Zn4(P2S6)3 (C2/m, no. 12)
functional: r2SCAN+rVV10
rms displacement of S along the a axis at 298 K: 0.134 Å
√⟨u_b²⟩ of S at 298 K: 0.142 Å
rms displacement of S along c at 298 K: 0.146 Å

Sr2ZnAsP (Cmc21)
functional: r2SCAN+rVV10 and r2SCAN
maximum e33 over all directions: 0.85 C m⁻²
effective d33 along the optimum direction: 22.4 pC/N
max. piezo charge constant d (shear mode): 39.3 pC/N
magnitude of the hydrostatic piezoelectric coefficient dh: 0.6 pC/N
largest longitudinal piezoelectric voltage constant: 116 mV m/N
maximum thickness-mode electromechanical coupling coefficient k_t²: 5.9 %

BaMnAlF7 (C2/c, no. 15)
functional: r2SCAN+U and HSE06
ωLO,max: 691 cm^-1

La2EuS4 (I-42d, no. 122), temp. 300 K
functional: r2SCAN
frequency at which the normalised accumulated lattice thermal conductivity reaches 50%: 36 cm^-1
frequency at which the normalised accumulated lattice thermal conductivity reaches 90%: 95 cm^-1

AgInTeS (Cc, no. 9)
functional: r2SCAN with spin–orbit coupling
remark: The undoped crystal's own electrons and holes change the coefficient by 10 μV/K or more up to 10¹⁹ per cm³ at 900 K, and the second set's often at heavier doping and lower temperature too. Those values, of which some even have their sign reversed, hang on the gap, and on giving electrons and holes the same relaxation time. r2SCAN usually makes a gap too narrow. HSE06 gives these bands a gap of 1.09 eV
intrinsic electrical conductivity divided by the relaxation time at 600 K: 0.0069 ×10¹⁸ per Ω m s
intrinsic electrical conductivity divided by the relaxation time at 900 K: 0.11 ×10¹⁸ per Ω m s

Bi2TeO6 (P2_1/c, no. 14), electrons in the conduction band
functional: r2SCAN with spin–orbit coupling
maximum S²σ/τ at room temperature: 16 ×10¹⁰ W/(m K² s)
maximum S²σ/τ at 600 K: 24 ×10¹⁰ W/(m K² s)
maximum S²σ/τ at 900 K: 26 ×10¹⁰ W/(m K² s)

ZnAl2Te2Se2 (P1, no. 1)
functional: r2SCAN and r2SCAN+rVV10
remark: signs depend on the cell's orientation
linear EO (Pockels) coefficient r31: -0.25 pm/V
linear EO (Pockels) coefficient r33: 0.17 pm/V
linear EO (Pockels) coefficient r21: 0.16 pm/V
linear EO (Pockels) coefficient r12: -0.10 pm/V
linear EO (Pockels) coefficient r62: 0.09 pm/V
linear EO (Pockels) coefficient r61: -0.08 pm/V

Sn3GeTe4 (R3m, no. 160)
functional: r2SCAN
average high-frequency dielectric constant ε∞: 39.40
mean static relative permittivity εs: 170.6
average polar phonon energy: 15 meV
average phonon energy: 11 meV

ZrAuGa (P-6m2, no. 187)
functional: PBEsol with spin–orbit coupling
phonon energy ħω below which 50% of the resistivity ρ(77 K) arises: 12 meV

BaTiTeO6 (P-31c, no. 163)
functional: r2SCAN
mean on-site interatomic force constant (IFC) for Ba: 82 N/m
mean on-site interatomic force constant (IFC) for Ti: 360 N/m
mean on-site interatomic force constant (IFC) for Te: 734 N/m
mean on-site interatomic force constant (IFC) for O: 224 N/m

SiO2 (Ibam)
functional: r2SCAN
average high-frequency dielectric constant ε∞: 2.34
experiment: SiO2 (amorphous): electronic permittivity = 2.15 (high-frequency dielectric constant)

SrB4S7 (Pmn21), at 600 K
functional: r2SCAN
κ_lat: 2.3 W m-1 K-1
lattice thermal conductivity κl in the absence of isotopic disorder: 2.4 W m-1 K-1
lattice thermal conductivity at a grain size of 100 nm: 2.0 W m-1 K-1
thermal diffusivity α (lattice only): 0.99 mm²/s
isochoric heat capacity Cv: 2.35 MJ/(m³ K)
mode-heat-capacity-weighted average anharmonic linewidth as a percentage of frequency: 2.5

Cu2ZnSnS4 (P-42c, no. 112)
functional: r2SCAN
root-mean-square displacement of Cu along one axis at 298 K: 0.124 Å
root-mean-square displacement of Zn along one axis at 298 K: 0.107 Å
root-mean-square displacement of Sn along one axis at 298 K: 0.091 Å
root-mean-square displacement of S along one axis at 298 K: 0.094 Å

TeSe2 (R-3m, no. 166), electrons in the conduction band
functional: HSE06 with spin–orbit coupling
thermopower at room temperature for a doping level of 1e+18 cm⁻³: -200 μV K⁻¹
thermopower at room temperature for a doping level of 1e+19 cm⁻³: -73 μV K⁻¹
thermopower at room temperature for a doping level of 1e+20 cm⁻³: -33 μV K⁻¹

BaCuTiS3 (Cmcm, no. 63), temp. 300 K
functional: r2SCAN
lattice thermal conductivity κL of an individual 100 nm crystallite along the a axis: 3.0 W m-1 K-1
lattice thermal conductivity along the b axis within a single 100 nm grain: 1.8 W m-1 K-1
phonon thermal conductivity in the c direction inside one 100 nm grain: 2.4 W m-1 K-1

alpha-Sr3(PO4)2 (R-3m), holes
functional: r2SCAN with spin–orbit coupling
thermopower at room temperature for a doping level of 1e+18 cm⁻³: 698 μV K⁻¹
thermopower at room temperature for a doping level of 1e+19 cm⁻³: 500 μV K⁻¹
thermopower at room temperature for a doping level of 1e+20 cm⁻³: 305 μV K⁻¹
thermopower at room temperature for a doping level of 1e+21 cm⁻³: 129 μV K⁻¹